{"formula": "amorphous SiO2 with 4.1 Si-CH3 per nm²", "case": "C atom (in a molecule with no bond to the surface; bonded to 3 H and N; one of 4 alike) of intact adsorbed Hf(NEtMe)4, coverage 0.69 per nm²", "xc": "r2SCAN ΔSCF on r2SCAN+rVV10 geometries", "remark": "not checked against measurements; one small patch, and a learned potential made the glass", "core-level shift of C 1s, referenced to C bonded to 3 H and N in isolated Hf(NEtMe)4, mean of 4 such atoms [eV]": -0.69, "ground-state (initial-state) contribution to the C 1s binding-energy shift relative to C bonded to 3 H and N in gaseous Hf(NEtMe)4, averaged over 4 such atoms [eV]": -0.27, "ΔEFS(C 1s) vs. ⟨C(3 H, N)⟩ over 4 atoms in Hf(NEtMe)4(g) [eV]": -0.42}
{"formula": "zinc-blende ZnS", "sg": "F-43m", "case": "P on S's site, net spin 1 μB at charge 0 and 0 μB at charge -1", "xc": "HISS + one-dimensional multiphonon theory with HSE06 coupling", "remark": "the carrier changes its orbital on the way; from an extrapolated curve; other routes probably dominate; such values missed their lab check badly, and real capture can be far faster", "direct MPE hole capture cross section at 300 K (initial charge -1) [cm²]": 1.4e-15}
{"formula": "beta-trisilicon tetranitride", "sg": "P63/m, No. 176", "case": "complex formed by Ti incorporated on the Si sublattice and C incorporated on the Si sublattice (TiSi–CSi), charge -1, spin 1/2, about Cs symmetry, nucleus: Si with 4 N at 1.73 to 1.74 Å, 4.74 Å from the atom with the most spin", "xc": "PBEsol on HSE06 geometries", "net unpaired spin inside the atomic Voronoi polyhedron [electrons]": 0.003}
{"formula": "reaction H2O* + O* → 2 OH* on Al/Rh-terminated RhAl(110) precovered with 6.9 Al(CH3) per nm²", "case": "lateral cell area: 1.01 nm²", "xc": "rev-vdW-DF2", "remark": "not checked against measurements; an adsorbed state may be short-lived; the surface itself rearranges; the layer rearranges into a higher form than its reference, and a lower one may exist", "energy of reaction with all species adsorbed separately [eV]": -0.55}
{"formula": "boron nitride", "sg": "F-43m, No. 216", "case": "complex formed by a missing B atom and C incorporated on the B sublattice (VB–CB), charge +1, spin 3/2, about Cs symmetry, nucleus: C with 4 N at 1.45 to 1.52 Å, part of the defect, 4.08 Å from the atom with the most spin", "xc": "HSE06 hybrid DFT", "carbon-13 contact hyperfine coupling [MHz]": -5.33, "¹³C anisotropic hyperfine parameter b (A∥ = a + 2b) [MHz]": 0.62, "net unpaired spin inside the atomic Voronoi polyhedron [electrons]": -0.006, "s-projected spin magnetization within the atom's PAW sphere [electrons]": -0.002, "site-projected net spin of p character (PAW sphere) [electrons]": -0.009}
{"formula": "α-PdCl2(110)", "case": "reaction Pd(PEt3)* + 2 Cl* → Pd vacancy + PdCl2(PEt3)(g) at a top Pd atom (originally bonded to 4 Cl), 1.55 nm² cell", "xc": "HSE06-D3(BJ)//r2SCAN+rVV10", "remark": "not checked against measurements", "desorption energy of the volatile etch product [eV]": 3.83}
{"formula": "aqueous conversion of [Ta(C7H4O3)(OH)3(H2O)] (octahedral, singlet, ligand bound by 1 carboxyl O and 1 phenolic O) to [Ta(C7H5O3)(OH)4(H2O)] (octahedral, singlet, ligand bound by 1 carboxyl O, protonated at phenolic O)", "case": "balanced by liquid water; ligand, in any protonation state: salicylate", "xc": "ωB97M-V/SMD//B3LYP-D4 with 12 explicit outer waters and a learned potential's vibrations", "remark": "not checked against measurements; unsure by about 10 kJ/mol", "standard Gibbs energy change at 25 °C [kJ/mol]": 17.0}
{"formula": "amorphous In-Ga-Zn oxide (In:Ga:Zn = 1:2:1)", "case": "O atom (bonded to 2 Ga and 1 Zn; 3.60 Å from the defect) at an O vacancy holding one H (charge -1; as H on metal; the missing O was bonded to 1 In, 1 Ga and 1 Zn; nearest metals Ga at 1.8 Å, Zn at 2.1 Å, In at 2.6 Å, Zn at 3.0 Å and Ga at 3.2 Å)", "xc": "HSE06 on r2SCAN geometries", "remark": "such values missed their lab check; a learned potential made the glass; it may ionize in a larger cell; metals trap two of the electrons, and in HSE06 such forms are almost never as stable as charge +1", "¹⁷O quadrupole coupling C_Q (eQV_zz/h) [MHz]": 5.67}
{"formula": "hydroxylated m-HfO2(001) at a bridging OH coverage of 7.6 nm⁻²", "case": "F atom (bonded to Xe) of intact adsorbed XeF2, at a coverage of 0.95/nm²", "xc": "r2SCAN on r2SCAN+rVV10 geometries", "remark": "at best metastable, as a reacted form is lower; less sure, as electrons probably drifted into a level that the hole pulls down", "Bader charge of F with the core hole (hole charge included) [e]": 0.04, "number of electrons gained by the adsorbate on core-hole formation from Bader analysis, which overestimates the charge transfer": 0.50}
{"formula": "hydroxylated α-Al2O3(1-102) surface with 4.1 terminal and 4.1 bridging OH groups per nm²", "case": "O atom (bonded to C, and to Al of the surface) of intact adsorbed acetylacetone (enol), at a coverage of 0.82/nm²", "xc": "PBEsol ΔSCF on r2SCAN+rVV10 geometries", "remark": "not checked against measurements; at best metastable, as a reacted form is lower", "O 1s binding energy shift relative to O bonded to C in gas-phase acetylacetone [eV]": -0.08}
{"formula": "the reaction NH3* + I* → NH2* + HI* on Mo/Si-terminated tetragonal MoSi2(110)", "xc": "optB88-vdW//rev-vdW-DF2", "remark": "the same calculation in rev-vdW-DF2 missed its lab check", "reaction barrier referenced to the separately adsorbed reactants [eV]": 1.74}
{"formula": "zinc-blende CdTe", "sg": "F-43m", "case": "vacancy of Cd, net spin 1 μB at charge -1 and 0 μB at charge -2", "xc": "DD-r2SCAN", "remark": "one charge is never the lowest (negative U)", "mass-weighted structural difference ΔQ = (Σ mi ΔR_i²)^½ between charge states -1 and -2 [amu^½ Å]": 6.35, "max. atomic displacement, -1/-2 [angstrom]": 0.32}
{"formula": "cyclo[CH(CH2CH3)CH2CH2CH2CH2]* on Rh(100)", "xc": "rev-vdW-DF2", "remark": "this method missed its lab check on binding energies", "Gibbs adsorption energy within the harmonic approximation at 200 °C and 10 Pa [eV]": 0.30, "Gibbs adsorption energy within the harmonic approximation at 300 °C and 10 Pa [eV]": 0.56, "Gibbs adsorption energy within the harmonic approximation at 400 °C and 10 Pa [eV]": 0.81}
{"formula": "splitting of surface-bound (CH3)2NNH2 into surface-bound CH3N(CH2)NH2 and H on the iridium (111) surface already carrying 1.9 cyclopentadienyl ligands per square nanometer", "case": "lateral cell area: 1.61 nm²", "xc": "rev-vdW-DF2", "remark": "this method missed its lab check on clean surfaces' barriers; the layer has a lower arrangement that the search missed; the clean surface's cell may differ in width", "ΔEa,app (covered − clean), with gas-phase reference states [eV]": 0.53}
{"formula": "InGaZnO4 in a low-density amorphous state at 4.75 g/cm³", "case": "In atom (neighbours O at 2.07, 2.10, 2.17, 2.17 and 2.41 Å; nearest metal Zn at 3.06 Å; 2.32 Å from the defect) at an O vacancy (charge +2; the missing O was bonded to 2 In and 1 Ga; nearest metals Ga at 2.1 Å, In at 2.3 Å, In at 3.2 Å, In at 3.2 Å and Zn at 4.0 Å)", "xc": "HSE06 ΔSCF on r2SCAN geometries", "remark": "not checked against measurements; a learned potential made the glass; includes a lasting rearrangement of the glass; without the cell's charged background, about 0.2 eV higher per unit of positive charge", "In 3d core-level shift (CLS) from the mean In binding energy in the pristine film [eV]": 0.49}
{"formula": "hydrogen-passivated Si0.5Ge0.5(100)-2×1 surface with a single H bonded to every dimer atom", "case": "etch step (*Ge)(*Si)(*SiH)GeH + H2O2(g) → (*Ge)(*Si)GeH(OH) + *SiH(OH) (H2O2 breaking the Ge-Si dimer bond), at the reacting Ge, whose initial neighbours H, Si, Si and Ge sit at 1.54, 2.40, 2.46 and 2.44 Å, with cleavage of the 2.46 Å bond, lateral cell area 1.22 nm²", "xc": "r2SCAN+rVV10", "remark": "one random arrangement of the alloy", "interatomic distance between the newly bonded Ge and O atoms in the product [angstrom]": 1.83, "interatomic distance between the newly bonded Si and O atoms in the product [angstrom]": 1.63}
{"formula": "aluminium nitride", "case": "complex formed by Sc incorporated on the Al sublattice and O incorporated on the N sublattice (ScAl–ON), charge +1, atom: Sc with 3 N at 2.02 to 2.06 Å and 1 O at 2.10 Å, part of the defect", "xc": "PBEsol ΔSCF on r2SCAN geometries", "remark": "such values missed their lab check, which had only other elements", "Sc 2p core-level shift with respect to Sc_Al in the 0 charge state [eV]": 1.04}
{"formula": "Σ3 (112)[1-10] symmetric tilt grain boundary in L1₂ Al3Sc with Ru at the Al site", "case": "solute concentration per unit boundary area: 1.22 nm⁻²", "xc": "LAK + Landauer transport", "remark": "the same calculation in r2SCAN missed its lab check on pure metals' clean boundaries; may not be converged", "ΔRA relative to the clean boundary [fΩ m²]": 0.46, "areal resistance [fΩ m²]": 2.23, "average reflection probability R [%]": 55.6, "area-normalised Landauer conductance, G/A [×10¹⁵ S/m²]": 0.2492}
{"formula": "protonolysis reaction RhCl(PF3)2(g) + H2O2(g) → Rh(OOH)(PF3)2(g) + HCl(g)", "xc": "ωB97M-V//ωB97X-D3(BJ)", "remark": "this method missed its lab check on transition metals' reaction enthalpies", "H(products) − H(reactants) at 298 K [kJ/mol]": 26.9, "Gibbs free energy of reaction at 100 °C and 1 bar [kJ/mol]": 36.9, "Gibbs free energy of reaction at 200 °C and 1 bar [kJ/mol]": 39.3, "Gibbs free energy of reaction at 300 °C and 1 bar [kJ/mol]": 41.5, "Gibbs free energy of reaction at 400 °C and 1 bar [kJ/mol]": 43.6}
{"formula": "amorphous Ga-Zn oxide (Ga:Zn = 1:2)", "case": "Ga atom (bonded to 5 O; 3.54 Å from the defect) at an O vacancy (charge +2; the missing O was bonded to 1 Ga and 2 Zn; nearest metals Zn at 1.8 Å, Ga at 1.9 Å, Zn at 2.2 Å, Ga at 3.1 Å and Zn at 3.4 Å)", "xc": "HSE06 on r2SCAN geometries", "remark": "such values missed their lab check; a learned potential made the glass; includes a lasting rearrangement of the glass; the sign means little, as η is near 1", "C_Q (e²qQ/h) of ⁷¹Ga [MHz]": 8.7}
{"formula": "CH3CHOH on Mo(110) with 1.7 preadsorbed C6H6 per nm²", "case": "lateral cell area: 1.75 nm²", "xc": "rev-vdW-DF2", "net atoms-in-molecules (AIM) charge of the adsorbate [e]": -0.53, "adsorption-induced work function change [eV]": -0.25, "harmonic ν_max of the adsorbate [cm^-1]": 3486}
{"formula": "atomic H on Ni-precovered (7.8 nm⁻²) Ni/Si-terminated NiSi(111)", "case": "lateral cell area: 1.16 nm²", "xc": "rev-vdW-DF2", "shortest H-Ni distance (adsorbate H, surface Ni) [angstrom]": 1.64}
{"formula": "glassy Ga2O3", "case": "H atom (neighbours Ga at 1.77 Å (which has 4 O), Ga at 1.77 Å (4 O); nearest O at 2.48 and 2.53 Å) at an O vacancy holding two H (charge +2; as one H on metal and a hydroxyl; the missing O was bonded to 3 Ga; nearest metals Ga at 1.8 Å, Ga at 1.8 Å, Ga at 2.3 Å, Ga at 2.9 Å and Ga at 3.3 Å)", "xc": "r2SCAN meta-GGA", "remark": "such values missed their lab check, which had only other elements; a learned potential made the glass", "²H quadrupolar coupling constant (C_Q) [MHz]": 0.063, "quadrupole asymmetry parameter η": 0.38}
{"formula": "SiH3N(CH3)2* → SiH2N(CH3)2* + H* over Si-terminated CoSi2(111) in the presence of 3.6 N(CH3)2 per nm²", "case": "lateral cell area: 1.12 nm²", "xc": "harmonic transition-state theory on r2SCAN+rVV10//rev-vdW-DF2", "remark": "the same calculation in rev-vdW-DF2 missed its lab check on clean surfaces' barriers; may be too fast, as any rise to the separated fragments isn't counted", "decadic logarithm of the forward rate coefficient in s⁻¹ at 200 °C": 3.8, "decadic logarithm of the forward rate coefficient in s⁻¹ at 300 °C": 5.1, "decadic logarithm of the forward rate coefficient in s⁻¹ at 400 °C": 6.1, "common logarithm of the reaction probability per surface collision from the gas phase at 300 °C, layer blocking not included": -7.1}
{"formula": "perovskite SrHfO3 with 2 Na substituting for Sr and 1 O vacancy per 8 formula units", "case": "most favorable arrangement found, cell and ions relaxed, space group Pm, pseudo-cubic axes with a ≤ b ≤ c, monodomain fixed-strain response at 0 K", "xc": "r2SCAN+rVV10 with PBEsol's Born charges and ε∞", "remark": "this method missed its lab check; its force constants are noisier than usual", "orientationally averaged static dielectric constant": 25.1, "static dielectric constant along a": 24.8, "static dielectric constant along b": 24.6, "static permittivity εc": 25.8}
{"formula": "the bcc Mo(110) / ThSi2-type LaSi2(100) junction", "case": "listed from the bottom up, matched at 26:3 surface cells, strained by up to 1.4%, each crystal's close-packed rows turned from the last one's by 7°", "xc": "r2SCAN meta-GGA", "remark": "an idealized interface; a layer is distorted or partly rebuilt; a lower structure may exist", "interlayer spacing between the lower Mo and the upper LaSi2 [angstrom]": 2.32, "d_min(Mo–Si) across the lower Mo/upper LaSi2 interface [angstrom]": 2.39, "d_min(Mo–La) across the lower Mo/upper LaSi2 interface [angstrom]": 3.02}
{"formula": "gaseous CoCp(NCMe)", "case": "name: (acetonitrile)(cyclopentadienyl)cobalt", "xc": "G0W0@ωB97X-D3(BJ)//ωB97X-D3(BJ)", "remark": "not checked against measurements; a ground state's spin is unsure", "ionisation energy of occupied level 31, counted from the highest, degenerate levels grouped [eV]": 28.6}
{"formula": "V_Ga near the interface of HfO2 with the (0001) face of GaN", "case": "d = 6.1 Å from interface 1 into GaN, (0001) Ga-face of GaN abutting HfO2, NN: 4 N", "xc": "HSE06 hybrid DFT", "remark": "one site in one model; this method missed its lab check", "optical (vertical) defect level for charge 0 → -1, referenced to the valence band edge of GaN [eV]": 1.85, "reorganization energy in the final charge state, q = 0 → -1 [eV]": 0.50, "optical (vertical) defect level for charge -1 → 0, referenced to the valence band edge of GaN [eV]": 0.81, "reorganization energy in the final charge state, q = -1 → 0 [eV]": 0.54, "mass-weighted atomic displacement on charge capture or emission, ΔQ (0/-1) [amu^½ Å]": 1.9}
{"formula": "germanium", "case": "complex formed by substitutional P and substitutional Bi (PGe–BiGe), M_tot = 1 μ_B at q = +1, M_tot = 0 μ_B at q = 0", "xc": "r2SCAN meta-GGA", "remark": "one charge is never the lowest (negative U); it has rearranged away from the named sites; one vibration describes it poorly; from an extrapolated curve; such barriers missed their lab check, and real ones can be far lower", "classical activation energy for electron capture at charge +1, from the CC diagram [eV]": 0.01, "nonradiative electron capture barrier in the Marcus approximation, charge state +1 before capture [eV]": 0.00, "Marcus barrier for hole capture in charge state 0 [eV]": 0.08}
{"formula": "zirconium disilicide", "sg": "Cmcm, No. 63", "case": "Os incorporated on the Si sublattice (OsSi), most stable of the symmetry-inequivalent sites, chemical-potential limits from the pure elements or the onset of spontaneous vacancies, other compounds neglected", "xc": "optB86b-vdW on r2SCAN geometries", "remark": "not checked against measurements", "solution energy of Os under Zr-rich conditions, relative to bulk Os [eV]": 0.33, "solution energy of Os under Si-rich conditions, relative to bulk Os [eV]": 1.33}
{"formula": "the Σ3 (55-1)/(117)[1-10] asymmetric tilt grain boundary in fcc Cu", "case": "pulled along its normal at 0 K with the lateral lattice held, 53-site bicrystal 2.5 Å across at its narrowest with boundaries 13 Å apart", "xc": "DFT (PBEsol)", "remark": "not checked against measurements; the boundary rearranged before its highest stress", "change in the ideal tensile strength from the weaker perfect grain's (that being pulled the same way in its smallest cell) [%]": -30.4}
{"formula": "Ir(111)/Pca2_1-Hf0.5Zr0.5O2(111)/Ir(111) junction in short circuit", "case": "6 cation planes thick, ordered alloy, fcc Ir strained to fit the film, abrupt single-domain model, polarization counted from cubic fluorite, with 1 O removed for each outermost cation at its top interface, polarized away from the top interface, planes counted from the interface that the polarization points away from", "xc": "r2SCAN+rVV10", "remark": "not checked against measurements", "polar cation–anion offset (out of plane, cation plane no. 2) [angstrom]": 0.20, "polar cation–anion offset (out of plane, cation plane no. 3) [angstrom]": 0.20, "polar cation–anion offset (out of plane, cation plane no. 4) [angstrom]": 0.20, "polar cation–anion offset (out of plane, cation plane no. 5) [angstrom]": 0.19, "polar cation–anion offset (out of plane, cation plane no. 6) [angstrom]": 0.26}